At the LAK on r2SCAN geometries level, a Zn atom (bonded to 6 O; 3.81 Å from the defect) at an O vacancy (charge 0; the missing O was bonded to 1 In and 3 Zn; nearest metals In at 1.9 Å, Zn at 2.0 Å, Zn at 2.3 Å, Zn at 2.4 Å and In at 2.9 Å) in indium zinc oxide (amorphous, 1 In per 1 Zn) (remark: such values missed their lab check; a learned potential made the glass; it may ionize in a larger cell) shows a quadrupole coupling C_Q of ⁶⁷Zn of 8.5 MHz.